{"compound": "hydroxylated α-Al2O3(0001), with 15.3 bridging OH per nm², then modified (OH replaced by Br: 0.7 per nm²)", "system": "recoil ejection of Br from the surface, one trajectory with 5.596 eV imparted along the outward normal to the topmost atom, Br, held to the surface by 1 Br-Al bond, 1.37 nm² surface cell at 0 K", "method": "r2SCAN molecular dynamics", "restoring force on Br at 14.8 fs [eV/Å]": 0.60, "restoring force on Br at 28.3 fs [eV/Å]": 0.83, "restoring force on Br at 43.3 fs [eV/Å]": 0.93, "restoring force on Br at 58.3 fs [eV/Å]": 0.89, "restoring force on Br at 74.8 fs [eV/Å]": 0.76}